DFT results

Within DD-r2SCANH, sodium aluminate (space group P3121) is found to have a computed energy band gap of 8.27 eV.

sodium tetrafluoroborate (space group I41/a) was studied in r2SCAN0, where its computed energy band gap equals 11.96 eV.

La2LuYO6 (space group P21/c) was studied in PBE, where its E_form equals -3.46 eV/atom.

TaNaCs2S4 (space group Fddd) was studied in HSE06, where its computed minimum direct band gap equals 3.83 eV, its computed fundamental gap including spin–orbit effects equals 3.83 eV, its density equals 3.36 g/cm3 and its energy above the lowest-energy combination of other phases equals 12 meV per atom.

Rb2K2V4O11 (space group C2) was studied in r2SCAN+U (remark: the magnetic order is undecided), where its largest site-resolved magnetic moment equals 0.71 μ_B, its magnetic polarization J equals 0.07 T and its energy gain of the FM state over the most stable alternative spin configuration equals 0.0 meV per magnetic atom.

AlBa2H7 (space group C2/c) (gap: G0W0, wavelength: 589, thickness: 500) was studied in r2SCAN, where its computed Kane parameter Ep for the transition across the lowest direct bandgap equals 0.46 eV.

GaLiSiS4 (space group I-4) was studied in r2SCAN, where its total magnetic moment per atom equals 0.00 Bohr magnetons per atom.

Within r2SCAN+rVV10, RhOCl (space group Pmmn) is found to have an E_form of -0.85 eV/atom.

Cu6Li4PS5 (space group P-6m2) was studied in r2SCAN, where its average volume per atom equals 15.6 Å³/atom.

Within r2SCAN+U, Na2FeO3 (space group P-3m1) is found to have a largest site-resolved magnetic moment of 4.00 μ_B, a magnetic polarization J of 1.01 T, an abs((N_↑ − N_↓)/(N_↑ + N_↓)) at EF of 29 % and an energy gain of the FM state over the most stable alternative spin configuration of 115.3 meV per magnetic atom.

Within r2SCAN, Ba4CoZnAs4 (space group P-1) is found to have an E_form of -1.05 eV/atom.

Within r2SCAN, RbSrSb (space group P4/nmm) (no spin) is found to have an E_form of -0.96 eV/atom.